Calculated properties

- bare Ru(0001), Cl atom (bonded to Ga, and to Ru of the surface; one of 3 alike) of intact adsorbed GaCl3, coverage 0.99 per nm²: r2SCAN ΔSCF on r2SCAN+rVV10 geometries (remark: its lab check passed, but had no case like this; at best metastable, as a reacted form is lower) Cl 2p3/2 binding energy (referenced to the Fermi level, calibrated to one measured line) 198.64 eV
- dehydrated amorphous SiO2 with strained, exposed Si sites and 1.4 free OH/nm², Cl atom (bonded to Mo; Cl-Mo 2.30 Å; one of 2 alike) of intact adsorbed MoOCl4, areal coverage of 0.69 per square nanometer: PBEsol ΔSCF on r2SCAN+rVV10 geometries (remark: its lab check passed, but had no case like this; one small patch, and a learned potential made the glass; the surface is metastable, as it has a lower form; at best metastable, as a reacted form is lower; less sure, as electrons probably drifted into a level that the hole pulls down) chlorine 2p3/2 ionisation energy referred to the adsorbate-free surface's vacuum level after calibration against a single measured line 205.44 eV
- Si(100)-(2×1), with one OH and one H on each dimer, and every OH on the same side of the row, Cl atom (bonded to Zr; one of 4 alike) of intact adsorbed ZrCl4, coverage 0.85 per nm²: HSE06 ΔSCF on r2SCAN+rVV10 geometries (remark: its lab check passed, but had no case like this) chlorine 2p3/2 ionisation energy referred to the adsorbate-free surface's vacuum level after calibration against a single measured line 202.74 eV